- lone molybdenum adatom at a close-packed step on Mo(110) whose edge has tantalum in every second site: transition-state theory on r²SCAN+rVV10 (remark: this method missed its lab check on barriers; the slab's magnetism may be an artefact; the added element's arrangement is assumed) step-edge diffusion hop rate per path along the lower side of the step at 25 °C 5.5 s⁻¹, step-edge diffusion hop rate per path along the lower side of the step at 100 °C 1200 s⁻¹, step-edge diffusion hop rate per path along the lower side of the step at 250 °C 580000 s⁻¹, step-edge diffusion hop rate per path along the lower side of the step at 400 °C 1.8e+07 s⁻¹
- single Ir adatom at an A-type step on Ir(111) with Cu in every other edge site: transition-state theory on RPBE with r²SCAN+rVV10's prefactor (remark: the same calculation in r2SCAN+rVV10 missed its lab check on barriers; the added element's arrangement is assumed) step-edge diffusion hop rate per path along the lower side of the step at 25 °C 6.6e-10 s⁻¹, step-edge diffusion hop rate per path along the lower side of the step at 100 °C 1.6e-05 s⁻¹, step-edge diffusion hop rate per path along the lower side of the step at 250 °C 1.5 s⁻¹, step-edge diffusion hop rate per path along the lower side of the step at 400 °C 900 s⁻¹
- lone Ru adatom on stepped Rh(111) at the B step (triangular microfacet): transition-state theory on r²SCAN+rVV10 with PBEsol's prefactor (remark: this method missed its lab check on barriers; the adatom is metastable, as it's lower once it enters or rearranges the surface; functionals disagree on its spin; the slab's magnetism may be an artefact) step-edge diffusion hop rate per path along the lower side of the step at 25 °C 3.5 s⁻¹, step-edge diffusion hop rate per path along the lower side of the step at 100 °C 760 s⁻¹, step-edge diffusion hop rate per path along the lower side of the step at 250 °C 350000 s⁻¹, step-edge diffusion hop rate per path along the lower side of the step at 400 °C 1e+07 s⁻¹
- a single Cu adatom at a B step (with a triangular microfacet), with W in every second site of its edge, of Cu(111): transition-state theory on r²SCAN+rVV10 with PBEsol's prefactor (remark: this method missed its lab check on barriers; the adatom is partly embedded, or the surface buckles under it; the added element's arrangement is assumed) step-edge diffusion hop rate per path along the lower side of the step at 25 °C 71 s⁻¹, step-edge diffusion hop rate per path along the lower side of the step at 100 °C 10000 s⁻¹, step-edge diffusion hop rate per path along the lower side of the step at 250 °C 3e+06 s⁻¹, step-edge diffusion hop rate per path along the lower side of the step at 400 °C 6.9e+07 s⁻¹